First-principles data

Within HSE06 ΔSCF, a Si atom (bonded to 4 O at 1.60 to 1.62 Å; 4.0 Å from the defect's centre; 2.4 Å into the amorphous SiO2 from the interface) at interstitial H (charge -1; 0.6 Å into the amorphous SiO2 from the interface) in a stack of SiO2-covered Si(111) (remark: atoms' shifts narrowly missed their lab check; one small model of the interface; a lower structure may be missing; the frozen core made Si's shifts 12% too large in test molecules; includes this model's interface dipole) is found to have a Si 2p CLS vs. the average BE inside defect-free Si of 2.99 eV.
A fluorine interstitial neighboring platinum at a substitutional site (F_i–Pt_Si) in c-silicon (charge +1, atom: Si with 1 F at 1.63 Å and 3 Si at 2.33 Å, 1.6 Å from the defect) was studied in r²SCAN ΔSCF (remark: such values missed their lab check; one k-point can split like atoms by about 0.3 eV; the frozen core may make Si's shifts 10 to 20% too large), where its binding-energy shift of the Si 2p photoemission peak from its position in the defect-free material equals 1.16 eV, its Si 2p initial-state CLS vs. defect-free bulk equals 0.84 eV and its final-state contribution to the Si 2p core-level shift relative to the perfect crystal equals 0.32 eV.
A Si atom (bonded to 4 O at 1.61 to 1.63 Å; 4.7 Å into the amorphous SiO2 from the interface at the C face (000-1) of 4H-SiC) in a stack of SiO2 on the polar faces of 4H-SiC was studied in r²SCAN ΔSCF on HSE06 geometries (remark: atoms' shifts narrowly missed their lab check; one small model of the interface; the frozen core made Si's shifts 12% too large in test molecules; includes this model's interface dipole), where its Si 2p core-level shift with respect to the mean binding energy in the 4H-SiC interior equals 2.85 eV.
Within HSE06 ΔSCF, a Si atom (bonded to 4 O at 1.60 to 1.63 Å; 2.5 Å into the amorphous SiO2 from the SiO2/ZrO2 interface nearest the channel's upper face) in a stack of Si(001)/SiO2/ZrO2 stack (remark: atoms' shifts narrowly missed their lab check; one small model of the interface; the frozen core made Si's shifts 12% too large in test molecules; includes this model's interface dipole) is found to have a Si 2p CLS vs. mean BE inside the Si of 3.56 eV.
Within PBEsol ΔSCF on HSE06 geometries, a Si atom (bonded to 3 O at 1.62 to 1.67 Å and 1 Si at 2.51 Å; 1.4 Å from the defect's centre; 2.4 Å into the amorphous SiO2 from the Si/SiO2 interface at the channel's upper face) at an O vacancy (charge 0; 2.2 Å into the amorphous SiO2 from the Si/SiO2 interface at the channel's upper face) in a stack of HfO2/SiO2 on Si(001) (remark: atoms' shifts narrowly missed their lab check; one small model of the interface; the frozen core made Si's shifts 12% too large in test molecules; includes this model's interface dipole) is found to have a Si 2p CLS vs. the average BE inside defect-free Si of 2.90 eV, a Si 2p initial-state shift with respect to the average binding energy in the interior of the silicon without the defect of 1.46 eV and a Si 2p final-state shift, referenced to the mean peak position in the interior of the pristine Si of 1.44 eV.
Interstitial F in 4H-SiC (P63mc) (4H polytype, charge -1, atom: Si with 1 F at 1.87 Å and 4 C at 1.91 to 1.94 Å, 1.9 Å from the defect) was studied in HSE06 ΔSCF on r²SCAN geometries (remark: such values missed their lab check; the frozen core may make Si's shifts 10 to 20% too large), where its Si 2p binding energy shift with respect to the corresponding site in the pristine bulk equals -0.26 eV and its ΔEB(Si 2p) relative to the perfect-crystal Si site average equals -0.24 eV.
Within HSE06 ΔSCF, a Si atom (bonded to 3 O at 1.63 to 1.68 Å and 1 Si at 2.58 Å; 1.4 Å from the defect's centre; 2.0 Å into the amorphous SiO2 from the interface) at an O vacancy (charge 0; 3.1 Å into the amorphous SiO2 from the interface) in a stack of amorphous HfO2 on an amorphous SiO2 substrate (remark: atoms' shifts narrowly missed their lab check; one small model of the interface; the frozen core made Si's shifts 12% too large in test molecules) is found to have a ΔEB(Si 2p) relative to the same atom in the defect-free system of -0.75 eV.
A Si atom (bonded to 4 Si at 2.32 to 2.38 Å; 2.2 Å into the Si from the interface) in a stack of Si4O5N2-covered Si(001) was studied in PBEsol ΔSCF on HSE06 geometries (remark: atoms' shifts narrowly missed their lab check; one small model of the interface; the frozen core made Si's shifts 12% too large in test molecules), where its Si 2p CLS vs. mean BE inside the Si equals -0.03 eV, its initial-state contribution to the Si 2p core-level shift relative to the mean line inside the Si equals -0.11 eV and its final-state contribution to the Si 2p core-level shift relative to the mean line inside the silicon equals 0.08 eV.